| compound | method | remark | result |
|---|---|---|---|
| vertical MoTe2/ZrS2 heterostructure of monolayers | r2SCAN+rVV10 with HSE06 band edges | unreliable, as it has next to no gap; this method failed a lab check: barrier for holes | hole barrier from the lower sheet into the upper -1.73 eV |
| monoclinic HfSe3(10-1) on a cubic TiNiSn(110) substrate | r2SCAN+rVV10 | - | work of separation 1.96 J/m²; shortest distance across 2.29 Å; interface dipole 0.938 eV |
| Fm-3m LiBr(100) on I4/mmm Ba2ZrO4(001) | r2SCAN+rVV10 with HSE06 band edges | - | valence offset (film less substrate) -1.36 eV; conduction offset (film less substrate) 0.165 eV |
| polar orthorhombic ZrO2(110) on a rhombohedral perovskite PrAlO3(11-20) substrate | r2SCAN+rVV10 | - | work of separation 2.61 J/m²; shortest distance across 1.87 Å; interface dipole -0.884 eV |
| NiAl/In2AsP(110) interface | r²SCAN | - | interface energy 1.30 J/m² |
| bcc Cr(100) on a cubic RuSi(100) substrate | r2SCAN+rVV10 | this method failed a lab check: work of separation | work of separation 2.95 J/m² |
| vertical CaI2/HfS3 heterostructure of monolayers | r2SCAN+rVV10 with HSE06 band edges | this method failed a lab check: barrier for holes | hole barrier from the lower sheet into the upper 0.528 eV |
| tetragonal ZrAl3(001) on a hexagonal InN(10-10) substrate | r2SCAN+rVV10 | - | shortest distance across 1.89 Å; interface dipole -0.159 eV |
| monolayer GeSe on TiC(100) | r2SCAN+rVV10 with HSE06 band edges | the sheet didn't stay whole; this method failed a lab check: a barrier's change between two contacts, against spectra | electron barrier 1.54 eV; hole barrier 0.335 eV |
| Zn on CdTe(110) | r²SCAN | - | interface energy 0.407 J/m² |
| monoclinic YTaO4(001) on an orthorhombic Bi2MoO6(120) substrate | r2SCAN+rVV10 | - | work of separation 1.03 J/m²; shortest distance across 2.19 Å; interface dipole 0.481 eV |
| GaAs/InAlAs (In fraction 0.25) (substrate: In0.25Al0.75As(110)) | HSE06 + spin-orbit coupling | - | electron barrier from the first layer into the second 0.569 eV; hole barrier from the first layer into the second 0.460 eV; theoretical first layer's gap 0.909 eV; theoretical second layer's gap 1.94 eV |